Task: estimate the LDA result for a (110) slab of chalcopyrite AgGaS2 (4.0-Å-thick slab).
Answer: electron affinity χ 4.04 eV

When bulk AlAs (F-43m) is measured, the band gap is 2.16 eV (approximate).
Q: What does HSE06@PBE give for the (10-10) surface of wurtzite AlAs (P63mc) (6.9 Å film)?
A: The calculated band gap is 2.25 eV.

In the lab, the (001) surface of ClNa (Fm-3m) shows a surface energy of 0.3 J/m² ((001) face, extrapolated to 0 K, cleavage or contact angle).
Task: estimate the PBEsol result for a (001) slab of B1 ClNa (11.2-Å-thick slab).
Answer: surface energy γ 0.17 J m⁻²

Q: What does r2SCAN give for orthorhombic NbO4Ti (No. 51)?
A: The near-Fermi-level density of states (DOS, window half-width ≈ 0.4 eV) is 0.588 states/eV per atom.

Task: estimate the r2SCAN result for an ultrathin sheet of monoclinic Se4SnZr (No. 12) (N = 4 layers).
Answer: work function φ 6.08 eV

Task: estimate the r2SCAN result for a neutral scandium antisite on the nickel site in half-Heusler NiSbSc (No. 216) (24-atom host supercell).
Answer: average outward displacement of the defect's nearest neighbors 0.168 angstrom and displacement d_max of the most displaced host atom 0.273 angstrom

Task: estimate the PBE result for ScGaBiAlO6 (R3).
Answer: volume 11.3 Å3/atom

Q: What does MACE-MPA-0 (machine-learned potential) give for tetragonal B2Ga2InP5 (No. 119)?
A: The elastic modulus C44 is 42.65 GPa, the Poisson's ratio from the Hill-averaged bulk and shear moduli is 0.314, the hardness (Vickers, empirical estimate) is 5.576 GPa, the longitudinal sound velocity v_l (polycrystalline) is 5.791 km s⁻¹, the v_t (polycrystal) is 3.016 km s⁻¹ and the elastic-constant Debye temperature T_D is 386.1 K.

Q: What does LDA give for a (11-20) slab of rhombohedral Al6Ni (No. 166) (4.2-Å-thick slab) (remark: doubtful)?
A: The near-Fermi-level density of states (DOS, window half-width ≈ 0.2 eV) is 0.618 states/eV per atom.

Q: What does revPBE+D3(BJ) give for Cd (Fm-3m)?
A: The near-Fermi-level density of states (DOS, window half-width ≈ 0.2 eV) is 0.375 states/eV per atom.

Q: What does r2SCAN give for a neutral titanium antisite on the vanadium site in orthorhombic Co2Si2TiV (No. 31) (24-atom host supercell)?
A: The near-Fermi-level density of states (DOS, window half-width ≈ 0.4 eV) is 0.687 states/eV per atom.

Q: What does r2SCAN+rVV10 give for trigonal S2SeSn2Te (No. 156)?
A: The near-Fermi-level density of states (DOS, window half-width ≈ 0.4 eV) is 0.220 states/eV per atom.

Task: estimate the PW91 result for the (100) surface of D022 VAl3 (I4/mmm) (9.4 Å film) (remark: doubtful: it includes the strain energy of another functional's geometry).
Answer: surface energy γ 1.85 J m⁻²

Task: estimate the PBE result for monoclinic CdMnO2 (No. 8).
Answer: volumetric mass density 5.450 g/cm³, mean NN distance 2.081 angstrom, a 12.81 angstrom, b-axis length 3.517 angstrom, lattice parameter c 8.353 angstrom and conventional unit-cell parameter β 104.5 degrees

Task: estimate the PBE result for the (001) surface of rutile-type PdF2 (P42/mnm) (5.2 Å film).
Answer: near-Fermi-level density of states (DOS, window half-width ≈ 0.2 eV) 0.873 states/eV per atom

Task: estimate the PBE result for a neutral sulfur monovacancy (site 1 of 6) in ferroelectric PS3Sn (pure-element reservoirs, 40-atom supercell).
Answer: E_form 0.91 eV

Q: What does PBEsol give for monoclinic Co2Fe3Ni (No. 10)?
A: The a is 3.767 angstrom, the b-axis length is 3.068 angstrom, the lattice parameter c is 5.967 angstrom, the volumetric mass density is 8.726 g/cm³, the mean NN distance is 2.420 angstrom and the mean nearest-neighbour (NN) distance of nickel for a coordination number of 12 is 2.506 angstrom.

Q: What does PBEsol give for a (0001) slab of ω-Zr (No. 191) (14.5-Å-thick slab)?
A: The mean NN distance is 2.946 angstrom, the film thickness (nucleus to nucleus) is 12.06 angstrom and the closest atom–atom distance is 2.868 angstrom.

Q: What does PET-OMAD-S (machine-learned potential) give for trigonal Al3As2P (No. 156)?
A: The formation energy from the elements is -0.47 eV per atom.

Task: estimate the PET-OMAD-S (machine-learned potential) result for triclinic As2GaIn5P4 (No. 1).
Answer: compression modulus 62 GPa

Q: What does PBEsol give for the (100) surface of TaWO4 (Cmmm) (7.0 Å film)?
A: The work function φ is 5.00 eV.

Task: estimate the PET-OMat-S (machine-learned potential) result for a (001) slab of tetragonal Bi2O6Zn (No. 136) (9.9-Å-thick slab).
Answer: surface energy γ 1.47 J m⁻²

Q: What does WC give for a (11-20) slab of rhombohedral CSi3 (No. 160) (5.0-Å-thick slab)?
A: The work function φ is 4.96 eV.

Task: estimate the r2SCAN0 result for As substituting for Se (site 1 of 4) in Ga2Se2S (P1) (25% As).
Answer: calculated energy gap between occupied and unoccupied states 0.000 eV